When gaseous NH2I (name: iodoamine) is calculated with binary-encounter-Bethe (BEB) theory on Hartree-Fock orbitals with an ωB97M-V threshold (remark: not checked against measurements), the total electron ionization cross section at 70 eV is 7.71 Å², the total electron ionization cross section at 100 eV is 7.23 Å², the total electron ionization cross section at 200 eV is 5.46 Å², the total electron ionization cross section at 500 eV is 3.08 Å² and the total electron ionization cross section at 1000 eV is 1.84 Å².
We ran binary-encounter-Bethe (BEB) theory on Hartree-Fock orbitals with an ωB97M-V threshold on gaseous GeMe3I (name: iodotrimethylgermane) (remark: not checked against measurements) and found that its total electron ionization cross section at 70 eV is 17.7 Å², its total electron ionization cross section at 100 eV is 16.6 Å², its total electron ionization cross section at 200 eV is 12.5 Å², its total electron ionization cross section at 500 eV is 7.02 Å² and its total electron ionization cross section at 1000 eV is 4.19 Å².
When gaseous MnF (name: manganese monofluoride) is calculated with binary-encounter-Bethe (BEB) theory on Hartree-Fock orbitals with an ωB97M-V threshold (remark: not checked against measurements; Hartree-Fock's electronic state may differ from DFT's), the total electron ionization cross section at 70 eV is 4.34 Å², the total electron ionization cross section at 100 eV is 4.42 Å², the total electron ionization cross section at 200 eV is 3.90 Å², the total electron ionization cross section at 500 eV is 2.58 Å² and the total electron ionization cross section at 1000 eV is 1.66 Å².
When gaseous RhMe(CO)4 (name: tetracarbonyl(methyl)rhodium) is calculated with binary-encounter-Bethe (BEB) theory on Hartree-Fock orbitals with an ωB97M-V threshold (remark: not checked against measurements; Hartree-Fock's electronic state may differ from DFT's), the total electron ionization cross section at 70 eV is 17.7 Å², the total electron ionization cross section at 100 eV is 18.1 Å², the total electron ionization cross section at 200 eV is 15.4 Å², the total electron ionization cross section at 500 eV is 9.57 Å² and the total electron ionization cross section at 1000 eV is 5.94 Å².
We ran binary-encounter-Bethe (BEB) theory on Hartree-Fock orbitals with an ωB97M-V threshold on gaseous InMe3(OMe2) (name: (dimethyl ether)trimethylindium) (remark: not checked against measurements) and found that its total electron ionization cross section at 70 eV is 20.6 Å², its total electron ionization cross section at 100 eV is 20.2 Å², its total electron ionization cross section at 200 eV is 16.3 Å², its total electron ionization cross section at 500 eV is 9.75 Å² and its total electron ionization cross section at 1000 eV is 5.97 Å².
We ran binary-encounter-Bethe (BEB) theory on Hartree-Fock orbitals with an ωB97M-V threshold on gaseous SnEt2Cl2 (name: dichlorodiethyltin) (remark: not checked against measurements) and found that its total electron ionization cross section at 70 eV is 20.5 Å², its total electron ionization cross section at 100 eV is 19.7 Å², its total electron ionization cross section at 200 eV is 15.3 Å², its total electron ionization cross section at 500 eV is 8.78 Å² and its total electron ionization cross section at 1000 eV is 5.27 Å².
When gaseous CdBr (name: cadmium monobromide) is calculated with binary-encounter-Bethe (BEB) theory on Hartree-Fock orbitals with an ωB97M-V threshold (remark: not checked against measurements), the total electron ionization cross section at 70 eV is 8.65 Å², the total electron ionization cross section at 100 eV is 8.19 Å², the total electron ionization cross section at 200 eV is 6.42 Å², the total electron ionization cross section at 500 eV is 3.82 Å² and the total electron ionization cross section at 1000 eV is 2.34 Å².
When gaseous SnCl3(NEt2) (name: trichloro(diethylamido)tin) is calculated with binary-encounter-Bethe (BEB) theory on Hartree-Fock orbitals with an ωB97M-V threshold (remark: not checked against measurements), the total electron ionization cross section at 70 eV is 24.2 Å², the total electron ionization cross section at 100 eV is 23.5 Å², the total electron ionization cross section at 200 eV is 18.5 Å², the total electron ionization cross section at 500 eV is 10.7 Å² and the total electron ionization cross section at 1000 eV is 6.47 Å².
We ran binary-encounter-Bethe (BEB) theory on Hartree-Fock orbitals with an ωB97M-V threshold on gaseous PH2Ph (name: phenylphosphine) (remark: not checked against measurements) and found that its total electron ionization cross section at 70 eV is 16.6 Å², its total electron ionization cross section at 100 eV is 16.0 Å², its total electron ionization cross section at 200 eV is 12.4 Å², its total electron ionization cross section at 500 eV is 7.19 Å² and its total electron ionization cross section at 1000 eV is 4.33 Å².
When gaseous Si(NMe2)(OMe)3 (name: (dimethylamino)trimethoxysilane) is calculated with binary-encounter-Bethe (BEB) theory on Hartree-Fock orbitals with an ωB97M-V threshold (remark: not checked against measurements), the total electron ionization cross section at 70 eV is 22.2 Å², the total electron ionization cross section at 100 eV is 22.2 Å², the total electron ionization cross section at 200 eV is 18.2 Å², the total electron ionization cross section at 500 eV is 11.0 Å² and the total electron ionization cross section at 1000 eV is 6.71 Å².
We ran binary-encounter-Bethe (BEB) theory on Hartree-Fock orbitals with an ωB97M-V threshold on gaseous Ir(OH)3 (name: trihydroxoiridium) (remark: not checked against measurements; Hartree-Fock's electronic state may differ from DFT's) and found that its total electron ionization cross section at 70 eV is 10.4 Å², its total electron ionization cross section at 100 eV is 10.5 Å², its total electron ionization cross section at 200 eV is 8.98 Å², its total electron ionization cross section at 500 eV is 5.60 Å² and its total electron ionization cross section at 1000 eV is 3.48 Å².
We ran binary-encounter-Bethe (BEB) theory on Hartree-Fock orbitals with an ωB97M-V threshold on gaseous SiCl2I (name: dichloroiodosilyl radical) (remark: not checked against measurements) and found that its total electron ionization cross section at 70 eV is 13.8 Å², its total electron ionization cross section at 100 eV is 12.9 Å², its total electron ionization cross section at 200 eV is 9.67 Å², its total electron ionization cross section at 500 eV is 5.41 Å² and its total electron ionization cross section at 1000 eV is 3.21 Å².
We ran binary-encounter-Bethe (BEB) theory on Hartree-Fock orbitals with an ωB97M-V threshold on gaseous S(OH)(OiPr) (name: hydroxo(isopropoxo)sulfur) (remark: not checked against measurements) and found that its total electron ionization cross section at 70 eV is 13.9 Å², its total electron ionization cross section at 100 eV is 13.8 Å², its total electron ionization cross section at 200 eV is 11.3 Å², its total electron ionization cross section at 500 eV is 6.74 Å² and its total electron ionization cross section at 1000 eV is 4.12 Å².
We ran binary-encounter-Bethe (BEB) theory on Hartree-Fock orbitals with an ωB97M-V threshold on gaseous WOI (name: iodooxotungsten) (remark: not checked against measurements; Hartree-Fock's electronic state may differ from DFT's) and found that its total electron ionization cross section at 70 eV is 10.7 Å², its total electron ionization cross section at 100 eV is 10.2 Å², its total electron ionization cross section at 200 eV is 7.94 Å², its total electron ionization cross section at 500 eV is 4.62 Å² and its total electron ionization cross section at 1000 eV is 2.79 Å².
We ran binary-encounter-Bethe (BEB) theory on Hartree-Fock orbitals with an ωB97M-V threshold on gaseous C2F3I (name: trifluoroiodoethylene) (remark: not checked against measurements) and found that its total electron ionization cross section at 70 eV is 9.94 Å², its total electron ionization cross section at 100 eV is 10.0 Å², its total electron ionization cross section at 200 eV is 8.44 Å², its total electron ionization cross section at 500 eV is 5.24 Å² and its total electron ionization cross section at 1000 eV is 3.26 Å².
When gaseous AuCl(CNMe) (name: chloro(methyl isocyanide)gold) is calculated with binary-encounter-Bethe (BEB) theory on Hartree-Fock orbitals with an ωB97M-V threshold (remark: not checked against measurements; Hartree-Fock's electronic state may differ from DFT's), the total electron ionization cross section at 70 eV is 15.0 Å², the total electron ionization cross section at 100 eV is 14.7 Å², the total electron ionization cross section at 200 eV is 11.9 Å², the total electron ionization cross section at 500 eV is 7.11 Å² and the total electron ionization cross section at 1000 eV is 4.34 Å².